When the reaction Rh(cyclo[CH2CH2CHCHCH2CHCHCH])(Cp)* → Rh(Cp)* + cyclo[CH2CH2CHCHCH2CHCHCH]* on Rh(211) is calculated with RPBE//rev-vdW-DF2 (remark: an adsorbate's ring lies on the surface, and has nearly left its metal), the transition-state energy relative to the adsorbed reactant is 0.16 eV.